DFT results

We ran r²SCAN+rVV10 on the reaction HBr(g) → Br(surface) + 1/2 H2(g) on initially bare Si0.5Ge0.5(100), with buckled dimers (p(2×2)), after adsorbing 3.3 Br per nm² (1.23 nm² cell) (remark: this method missed its lab check on metals; one random arrangement of the alloy) and found that its mean reaction energy between zero coverage and this coverage is -1.73 eV. We ran transition-state theory on ωB97M-V//r²SCAN+rVV10 on bis(ethylcyclopentadienyl)ruthenium adsorbed on a full inhibitor layer of (dimethylamino)trimethylsilane (bound by SiMe3(NMe2) + H* → SiC3H9* + C2H7N; 2.5 per nm²) on α-cristobalite SiO2(101) surface with a single-silanol density of 4.9 nm⁻² (1.63 nm² cell) (remark: not checked against measurements; with estimated vibrations) and found that its log10 of the molecular desorption rate constant in s⁻¹ at 150 °C is 11.0 and its log10 of the molecular desorption rate constant in s⁻¹ at 250 °C is 12.4. We ran ωB97M-V//ωB97X-D3(BJ) on the gas-phase dissociative electron attachment e⁻ + ReO2F → ReOF⁻ + O (remark: not checked against measurements) and found that its thermochemical reaction threshold ΔE(0 K) is 4.48 eV. We ran RPBE-D3//r²SCAN+rVV10 on SiH3(NMe2) adsorbed on bare monoclinic ZrO2(-111) (coverage 0.75 per nm², intact) (remark: not checked against measurements) and found that its adsorption energy, negative when adsorption is favourable is -1.24 eV. We ran r²SCAN+rVV10 on tetragonal (P42/nmc) ZrO2 with Yb on 18.8% of the cation sites and compensating vacancies on 4.69% of the O sites (stress-free, one quasi-random Zr26Yb6O61 cell) (remark: nearer to cubic than to tetragonal) and found that its effective number of nearest neighbors of Yb is 7.7, its mean bond length of ytterbium atoms is 2.298 Å, its effective number of nearest neighbors of Zr is 6.8, its mean bond length of zirconium atoms is 2.156 Å, its effective number of nearest neighbors of O is 3.6 and its mean bond length of oxygen atoms is 2.178 Å. We ran RPBE on rescaled rev-vdW-DF2 geometries on a single Zr-for-Ni substitution 0.2 Å under the mixed Al–Ni termination of NiAl(110) (remark: the same calculation in rev-vdW-DF2 missed its lab check on pure metals) and found that its Zr-on-Ni substitutional formation energy E_form with chemical potentials from the elemental solids (Ni ferromagnetic) is 0.94 eV and its seg. energy (ref. like site at depth 4.2 Å, negative favors this site) is -1.39 eV. When a Cl atom (bonded to Hf of the surface; accepting an H bond from O) of reacted SiMe3Cl (split into C3H9Si (on O) and Cl (on Hf)) on hydroxylated monoclinic HfO2(-111), with 2.3 terminal OH and 2.3 bridging OH per nm² (coverage 0.76 per nm²) is calculated with r²SCAN on r²SCAN+rVV10 geometries (remark: other products may be lower), the Bader charge on Cl in the ground state is -0.73 e, the final-state partial charge on Cl from Bader analysis, including the charge of the core hole is 0.03 e and the number of electrons gained by the adsorbate on core-hole formation from Bader analysis, which overestimates the charge transfer is 0.21. When interstitially incorporated Ru in amorphous TaB2 (relaxed from the largest voids, mean over sites) is calculated with r²SCAN (remark: not checked against measurements; a learned potential made the glass), the solution energy relative to bulk Ru is 0.26 eV. We ran ωB97M-V//ωB97X-D3(BJ) on the gas-phase dissociation Zn(tBu)2⁻ → Zn(tBu) + tBu⁻ (remark: not checked against measurements; the ion is at best metastable) and found that its dissociation energy at 0 K is 2.29 eV. When the band of the symmetric C-H stretch of CH2 bonded to C and N (2 modes per cell) at the reacting site after the step Ge-H* + Hf(NEtMe)4 → Ge-Hf(NEtMe)3* + HNEtMe on Ge(100)-(2×1) with the dangling bond of each dimer atom saturated by H (1.3 nm² cell) is calculated with rev-vdW-DF2 (remark: the product may have lower forms), the ω_harm (intensity-weighted mean) is 2844 1/cm. We ran transition-state theory on rev-vdW-DF2//r²SCAN+rVV10 on the reaction NMe2* → NMe* + CH3* (ligand's decomposition on a metal; following HNMe2 → NMe2* + H) on clean Ru(0001) (1.01 nm² cell) (remark: a lower path may exist) and found that its common logarithm of the reaction rate constant over the barrier (s⁻¹) at T = 100 °C is -5.3, its common logarithm of the reaction rate constant over the barrier (s⁻¹) at T = 200 °C is -1.4, its common logarithm of the reaction rate constant over the barrier (s⁻¹) at T = 300 °C is 1.2 and its common logarithm of the reaction rate constant over the barrier (s⁻¹) at T = 400 °C is 3.0. When the gas-phase ligand exchange IrCp(CO)2 + AlH3 → IrH(CO)2 + AlH2Cp is calculated with ωB97M-V//ωB97X-D3(BJ) (remark: not checked against measurements; one step's saddle wasn't found in DFT), the 298 K enthalpy of the transition structure for elementary step 1 of 2 on the singlet PES relative to infinitely separated reactants is 38.3 kJ/mol.